Zr<sub>2</sub>Ni<sub>4</sub>GaSb (P-3m1) / HSE06 / density of states within about 0.2 eV of the Fermi level: 0.402 states/eV per atom
(110) VRu<sub>3</sub>Si<sub>2</sub> surface (P4/mmm), 4.1 Å film / HSE06 / density of states within about 0.2 eV of the Fermi level: 0.386 states/eV per atom / spin polarisation near the Fermi level: -0.38 % / largest spin moment on one atom: 1.294 μB
La<sub>2</sub>IrPd (Fm-3m) / PBEsol / density of states within about 0.2 eV of the Fermi level: 0.634 states/eV per atom / mean Fermi velocity: 5.401 10⁵ m/s
Cu<sub>2</sub>Al, (10-10) thin film, about 11 Å thick ({211} on the underlying cubic axes), with Ag for the outermost Al / PBEsol / density of states within about 0.2 eV of the Fermi level: 0.281 states/eV per atom
(10-11) V<sub>4</sub>Cr surface (R-3m), 13.8 Å film / r2SCAN+rVV10 / density of states within about 0.2 eV of the Fermi level: 1.188 states/eV per atom
(10-10) MgZr<sub>6</sub>Bi<sub>2</sub> surface (P-62m), 6.7 Å film / r2SCAN / density of states within about 0.2 eV of the Fermi level: 1.313 states/eV per atom
(001) CoSe<sub>2</sub> surface (Fd-3m), 4.8 Å film / r2SCAN / density of states within about 0.2 eV of the Fermi level: 0.698 states/eV per atom
PbTe<sub>3</sub> (P4/nmm) / r2SCAN+rVV10 / density of states within about 0.2 eV of the Fermi level: 0.466 states/eV per atom
MnPd<sub>3</sub>Al<sub>4</sub> (P4/mmm) / HSE12 / density of states within about 0.2 eV of the Fermi level: 0.255 states/eV per atom / spin polarisation near the Fermi level: -10.13 % / largest spin moment on one atom: 3.637 μB
WSnS<sub>2</sub>Te<sub>2</sub> (Cm), 2D slab, 1 layer / HSE06 / density of states within about 0.2 eV of the Fermi level: 0.287 states/eV per atom
MnRh2Sb (I4/mmm), (100) surface, 6.1 Å film / PBEsol / density of states within about 0.2 eV of the Fermi level: 0.656 states/eV per atom / spin polarisation near the Fermi level: 18.35 % / largest spin moment on one atom: 4.105 μB
(001) Hf<sub>4</sub>NbN<sub>4</sub> surface (I4/m), 9.1 Å film / r2SCAN / density of states within about 0.2 eV of the Fermi level: 0.328 states/eV per atom